Computed values

With HSE06 ΔSCF on r2SCAN+rVV10 geometries, we obtain for a surface Al atom (bonded to 3 N, and to F of the adsorbate; 1.7 Å below the adsorbate-free surface's top heavy atom) beside reacted CF2 (split into C (on Al and N) and 2 × F (on Al)) on AlN(0001) with 0.75 F per top-layer Al atom (surface coverage 1.00 nm⁻²) (remark: its lab check passed, but had no case like this; the slab has an unscreened polarization field; the slab's own field lowers the top's lines by roughly 0.55 eV against the substrate's; its calibration, in a metal, may not carry over; other products may be lower) an Al 2p3/2 binding energy (referenced to the vacuum level of the adsorbate-free surface, calibrated to one measured line) of 79.99 eV.
With PBEsol ΔSCF on r2SCAN+rVV10 geometries, we obtain for a surface Al atom (bonded to 3 O, and to N of the adsorbate; 0.3 Å above the adsorbate-free surface's top heavy atom) beside intact adsorbed HNEt2 on clean (0001) face of Al2O3 in the alpha phase (surface coverage 0.73 nm⁻²) (remark: its calibration, in a metal, may not carry over) an Al 2p3/2 binding energy (referenced to the vacuum level of the adsorbate-free surface, calibrated to one measured line) of 78.09 eV.
Calculations on a surface Al atom (bonded to 9 Al, and to W of the adsorbate; 0.1 Å below the adsorbate-free surface's top heavy atom) beside the adsorbed product of the step WF5* → WF4* + F* (earlier: WF6 dissociates at its bond to F) on pristine Al(111) (surface coverage 0.91 nm⁻²) with r2SCAN ΔSCF on r2SCAN+rVV10 geometries (remark: its lab check passed, but had no case like this; not fully relaxed in its magnetic state; may be in another magnetic state; the product may have lower forms) yield an E_B(Al 2p3/2) (E_F = 0, calibrated to one experimental line) of 72.35 eV, a ΔBE(Al 2p3/2) vs. the substrate peak of -0.30 eV, an initial-state part of BE(Al 2p3/2) − BE(substrate Al 2p3/2) of -0.36 eV and an Al 2p3/2 final-state shift vs. the substrate line of 0.06 eV.